Sc4ZrN2 (space group C2/m, No. 12) by DFT (r2SCAN) (remark: the magnetic order is undecided) -> largest atomic moment 0.44 μB, magnetisation 0.00 T, size of the spin polarisation at Fermi level 0.00 %, lead of parallel spins over the best other order -2 meV per magnetic atom